Calculated properties

PtSn3S7Se [#156] by r2SCAN+rVV10 => mass per unit volume 5.265 g/cm³, mean nearest-neighbour distance 2.538 Å, length of lattice vector a 3.649 Å, lattice parameter c 23.38 Å, mean distance d_avg of the 6 nearest atoms from the Pt site 2.414 Å
YOI [#129], in the LaOI lattice by LDA => calculated E_gap 3.12 eV